compound; method; remark; result
N_O in a-InGaZnO4; HSE06; "a learned potential made the glass; not checked against measurements, and a related check on crystals missed"; "O vacancy filling energy standard deviation across sites (½N2 as the source, initial charge 0, final charge -1, Fermi energy at the CBM) 0.42 eV; O vacancy filling energy standard deviation across sites (½N2 as the source, initial charge +2, final charge -1, Fermi energy at the CBM) 0.65 eV"
chlorine incorporated in place of oxygen in an amorphous oxide of In, Ga and Zn in the atomic ratio 2:3:1; r2SCAN; "a learned potential made the glass; not checked against measurements; the sites that gave a value needn't be typical"; "O vacancy filling energy standard deviation across sites (½Cl2 as the source, initial charge 0, final charge +1, Fermi energy at the CBM) 0.66 eV; O vacancy filling energy standard deviation across sites (½Cl2 as the source, initial charge +2, final charge +1, Fermi energy at the CBM) 0.52 eV"